Compound; Space group; Case; Theory; Remark; Result
CuIn4Pd3; Im-3m, No. 229; interstitial hydrogen atom; r2SCAN+rVV10; in a cell of 8 atoms; "H–host binding energy for a single guest atom -0.71 eV; volume occupied by a single inserted H atom 13.3 Å3"
Ca5Pd2As; I4/mcm; interstitial H; DFT-r2SCAN; -; "H–host binding energy for a single guest atom 0.93 eV; volume occupied by a single inserted H atom -1.8 Å3; change in total magnetization of the cell upon insertion of one H atom 0.00 μB"
Ru3SiZn2; P-3m1, No. 164; interstitial hydrogen atom; DFT-r2SCAN; -; "H–host binding energy for a single guest atom -0.48 eV; volume occupied by a single inserted H atom 3.2 Å3; change in total magnetization of the cell upon insertion of one H atom -0.88 μB"
BiK3Te3; P2_13, No. 198; interstitial hydrogen atom; r2SCAN+rVV10; -; "H–host binding energy for a single guest atom -0.91 eV; volume occupied by a single inserted H atom 7.8 Å3; change in total magnetization of the cell upon insertion of one H atom 1 μB"